zinc-blende GaAs [F-43m], S(As)–C(As) center, charge 0, Cs symmetry, local vibrational mode: the 2nd highest of 3 by r2SCAN meta-GGA => Δω_harm (¹²C→¹³C at defect C) -20.9 cm^-1
3C-SiC, P(Si)–C(Si) center, 3C polytype, charge +1, Cs symmetry, local vibrational mode: the 6th highest of 6, mainly a stretch of C-C, in a phonon gap by r2SCAN meta-GGA (remark: its lab check passed, but had no case like this) => Δω_harm (¹²C→¹³C at defect C) -2.5 cm^-1, change in harmonic wavenumber when one carbon-12 atom 1.69 Å from the defect's carbon is replaced by carbon-13 -14.7 cm^-1
2H-MoS2 [P63/mmc], N(S)–Cl(S) center, 2H polytype, at the measured lattice, charge -1, Cs symmetry, local vibrational mode: the 4th highest of 4, mostly of atoms other than the defect's N, in a phonon gap by r2SCAN meta-GGA (remark: its lab check passed, but had no case like this) => ν_harm(¹⁵N) − ν_harm(¹⁴N) for isotopic substitution of the defect N -0.4 cm^-1
ZrSiO4 [I41/amd], interstitial H next to interstitial H, charge 0, C2 symmetry, local vibrational mode: the highest of 2, mainly a stretch of H-H by r2SCAN meta-GGA => deuterium isotope shift of the vibrational frequency in the harmonic approximation (both defect H atoms replaced by D) -1297.1 cm^-1, harmonic H/D frequency ratio with both H atoms of the defect replaced by D 1.414
cubic Y2O3, N(O)–Al(Y) center, charge +3, C1 symmetry, local vibrational mode: the 5th highest of 6 by r2SCAN meta-GGA (remark: its lab check passed, but had no case like this) => ν_harm(¹⁵N) − ν_harm(¹⁴N) for isotopic substitution of the defect N -8.4 cm^-1
HfO2 [Pca21], N on O's site next to Si on Hf's site, charge -1, at a 4-fold site of O, C1 symmetry, local vibrational mode: the 2nd highest of 3, mainly a stretch of O-Si by r2SCAN meta-GGA (remark: its lab check passed, but had no case like this; the structure may be metastable in r2SCAN) => harmonic vibrational frequency shift on substituting ³⁰Si for the defect's ²⁸Si -7.5 cm^-1, ν_harm(¹⁵N) − ν_harm(¹⁴N) for isotopic substitution of the defect N -1.1 cm^-1, ¹⁶O → ¹⁸O isotope shift of the harmonic frequency for an O atom 1.67 Å from the defect Si atom -18.5 cm^-1
zinc-blende ZnSe [F-43m], Li on Zn's site next to Li on Zn's site, charge 0, Cs symmetry, local vibrational mode: the 4th highest of 4, mainly a stretch of Se-Li by r2SCAN meta-GGA => harmonic ν̃(⁶Li) − ν̃(⁷Li) with both of the defect's Li substituted 30.5 cm^-1
zinc-blende InP [F-43m], Mg on In's site next to O on P's site, charge 0, C3v symmetry, local vibrational mode: the highest of 4, shared by the defect's Mg and O by r2SCAN meta-GGA (remark: may lie within the host's longitudinal optical band) => harmonic ¹⁶O → ¹⁸O isotope shift for the defect O atom -10.6 cm^-1, Δω_harm (²⁴Mg → ²⁶Mg at the defect Mg) -2.4 cm^-1
ordered Hf0.5Zr0.5O2 [Pc], W(Hf)–C(O) center, polar orthorhombic phase, Hf and Zr in alternate (001) planes, charge 0, at a 3-fold site of O, C1 symmetry, local vibrational mode: the only one, mainly a stretch of W-C by r2SCAN meta-GGA (remark: its lab check passed, but had no case like this) => Δω_harm (¹²C→¹³C at defect C) -39.2 cm^-1
monoclinic ZrO2 [P21/c], Ga(Zr)–C(O) center, charge +3, at a 3-fold site of O, C1 symmetry, local vibrational mode: the 3rd highest of 3, mainly a stretch of Ga-C by r2SCAN meta-GGA (remark: its lab check passed, but had no case like this; may lie within the host's longitudinal optical band) => Δω_harm (¹²C→¹³C at defect C) -9.2 cm^-1
c-In2O3, O(i)–Si(In) center, charge -1, C1 symmetry, local vibrational mode: the 3rd highest of 6 found about its light atoms, mainly a stretch of O-Si by r2SCAN meta-GGA (remark: its lab check passed, but had no case like this; further local modes may be missing) => harmonic vibrational frequency shift on substituting ³⁰Si for the defect's ²⁸Si -9.5 cm^-1, ¹⁶O → ¹⁸O isotope shift of the harmonic frequency for an O atom 1.65 Å from the defect Si atom -29.0 cm^-1